Calculated properties

Calculations on Br in place of one Si atom 0.5 Å below the Si/Ti-terminated C54-TiSi2(131) surface (axes a < b < c, Br relaxes off the site) with BEEF-vdW on rescaled rev-vdW-DF2 geometries (remark: the same calculation in rev-vdW-DF2 missed its lab check on pure metals; metastable, as the impurity lies lower away from the site) yield a substitutional formation energy E_f (μ_Br from gaseous HBr minus 1/2 H2, μ_Si from bulk solid Si) of 0.16 eV and a segregation energy relative to the equivalent site 4.6 Å below the surface (negative if this site is favored) of -1.99 eV.
With r²SCAN, we obtain for an O atom (bonded to 3 In and 1 Zn; 3.21 Å from the defect) at an O vacancy holding one H (charge -1; as H on metal; the missing O was bonded to 2 In and 2 Zn; nearest metals Zn at 2.1 Å, Zn at 2.2 Å, In at 2.5 Å, In at 2.5 Å and In at 3.2 Å) in amorphous In-Zn oxide (In:Zn = 2:1) (remark: not checked against measurements; a learned potential made the glass; the structure isn't a minimum in HSE06; it may ionize in a larger cell; metals trap two of the electrons, and in HSE06 such forms are almost never as stable as charge +1; includes a lasting rearrangement of the glass; without the cell's charged background, about 0.2 eV higher per unit of positive charge; with the core hole its sign may differ) an initial-state oxygen 1s core-electron binding energy minus its mean value in the film without defects of 0.15 eV and a change in the atom's initial-state O 1s binding energy on introducing the defect of 0.48 eV.
With LDA, we obtain for a 5-layer stack of H-MoTe2 in AbA BcB AbA BcB CaC stacking (stacking listed bottom to top, anions in uppercase) (remark: not checked against measurements) an in-plane lattice parameter a constrained to the monolayer value of 3.465 Å, an electrostatic potential jump from the vacuum below to the vacuum above of -139.8 mV and an out-of-plane dipole moment per unit area P_2D (positive upward) of -1.238 pC/m.
With PBEsol, we obtain for a perovskite superlattice with SrZrO3 and BaZrO3 layered parallel to the (111) plane (1 and 1 cation planes in turn, stress-free, space group Pmn21, pseudocubic axes a ≤ b ≤ c, single domain at 0 K and fixed strain) (remark: not checked against measurements; the cell is polar, so this may be a frozen ferroelectric's response) a lowest principal value of the static dielectric constant κ of 37.3, a middle eigenvalue of ε_static of 43.1 and a highest principal value of the static permittivity tensor of 47.6.
With r²SCAN, we obtain for an O atom (bonded to 3 In and 1 Ga; 2.69 Å from the defect) at an O vacancy holding one H (charge -1; as H on metal; the missing O was bonded to 2 In and 1 Ga; nearest metals In at 1.9 Å, In at 2.1 Å, Ga at 2.4 Å, Ga at 3.3 Å and Ga at 3.4 Å) in amorphous mixed oxide of indium, gallium and zinc in the atomic proportions 3:2:1 (remark: not checked against measurements; a learned potential made the glass; it may ionize in a larger cell; metals trap two of the electrons, and in HSE06 such forms are almost never as stable as charge +1; without the cell's charged background, about 0.2 eV higher per unit of positive charge; with the core hole its sign may differ) an initial-state oxygen 1s core-electron binding energy minus its mean value in the film without defects of -0.32 eV and a change in the atom's initial-state O 1s binding energy on introducing the defect of -0.08 eV.
Calculations on a Ga atom (bonded to 4 O; 3.29 Å from the defect) at interstitial H (charge -1; as a hydroxyl; nearest metals Ga at 2.5 Å, Zn at 2.6 Å, Ga at 2.7 Å, Zn at 2.8 Å and Ga at 3.0 Å) in amorphous Ga-Zn oxide (Ga:Zn = 5:1) with HSE06 on r2SCAN geometries (remark: such values missed their lab check; a learned potential made the glass; metals trap two of the electrons) yield a ⁷¹Ga quadrupolar coupling constant C_Q of 16.8 MHz.
Calculations on a single palladium atom adsorbed on a suspended GaS monolayer with dielectric-dependent range-separated hybrid r2SCAN yield an equilibrium charge state at midgap of 0.00 e, a q_max (stable charge states) of 1 e and a stable charge state, min. of -2 e.
With r2SCAN on HSE06 geometries, we obtain for S at the O position adjacent to Ga at the Si position in α-quartz silica (charge 0, spin 1/2, about C1 symmetry, nucleus: O with 2 Si at 1.61 to 1.62 Å, 3.07 Å from the atom with the most spin) (remark: in a test radical the isotropic part was over 25% off the all-electron value) an isotropic hyperfine parameter a for ¹⁷O of -4.10 MHz and a ¹⁷O dipolar hyperfine coupling T (A∥ = a_iso + 2T) of -1.86 MHz.